NbWS3Te (space group P3m1, trigonal) was studied in r2SCAN+D3(BJ), where its density of states within about 0.2 eV of the Fermi level equals 0.494 states/eV per atom, its shear modulus (Hill average) equals 33.51 GPa, its Young's modulus (Hill average) equals 83.83 GPa, its elastic constant C11 equals 193.0 GPa, its elastic constant C12 equals 50.12 GPa and its elastic constant C13 equals 10.73 GPa. Within AM05, Ti5TaIr2 (space group P-4m2) is found to have a density of states within about 0.2 eV of the Fermi level of 1.218 states/eV per atom.